Calculated properties

Task: estimate the PBEsol+DMFT result for Y4FeZn3 (P4/mmm).
Answer: largest persistent d-electron local moment in the paramagnet 1.769 μB and max. instantaneous d moment 2.295 μB

Q: What does PBEsol+DMFT give for FeNiPt (Cmcm)?
A: The largest persistent d-electron local moment in the paramagnet is 2.744 μB and the max. instantaneous d moment is 2.903 μB.

Task: estimate the HSE06 result for the (100) face of La3CoBi (I4/mcm, no. 140) (14.9 Å film).
Answer: computed band gap 0.00 eV

Task: estimate the r2SCAN+rVV10 result for the point defect Re_Ag in fcc elemental silver (1 in 27) (remark: doubtful).
Answer: substitution energy 3.44 eV

Q: What does HSE06+D3(BJ) give for orthorhombic SiSe2 (Ibam)?
A: The computed maximum gap around the Fermi energy is 2.456 eV and the computed energy gap between occupied and unoccupied states is 2.456 eV.
In experiments on SiSe2 (phase not stated), the band gap is 2.4 eV.

Q: What does r2SCAN+SOC give for the point defect Sr_Ba (6-fold site) in Ba8AuN2 (C2/m, no. 12) (6.25% Sr)?
A: The DOS within ~0.4 eV of EF is 0.830 states/eV per atom.

Task: estimate the PBEsol result for MoN (P3m1).
Answer: DOS within ~0.4 eV of EF 0.545 states/eV per atom

Task: estimate the LDA result for the (110) face of caesium calcium bromide (CsCaBr3) (Cmcm, no. 63) (12.4 Å film).
Answer: computed band gap 3.88 eV